Calculated properties

At the r²SCAN level, the recoil ejection of Zr from the surface of fluorinated m-ZrO₂ (001) with bridging F at 7.5 per nm² (θ = 0° kick along the outward normal to Zr, anchored by 4 Zr-O and 2 Zr-F bonds, 1.14 Å below the highest atom, 1.07 nm² cell, 0 K) shows a mean d_Zr-O to the surface prior to the kick of 2.07 Å, a mean d_Zr-F to the surface prior to the kick of 2.12 Å, a pre-kick Bader charge of the kicked Zr of 2.66 e, an average QTAIM charge of the F atoms directly bonded to it before the impulse of -0.76 e and an average QTAIM charge of the O atoms directly bonded to it before the impulse of -1.29 e.